At the PBEsol + defect scattering theory level, a B interstitial defect in NiAl (Pm3̄m) (remark: not checked against measurements) shows a Δρ0/c in the dilute limit of 6.63 μΩ cm per at.%.